## hexagonal Ni2In, (11-23) surface plane, spin-paired calculation
r2SCAN results
surface energy: 1.3 J/m2

## Ni4TiO6 in Fddd, (010) surface plane
r2SCAN+U results
surface energy: 1.1 J/m2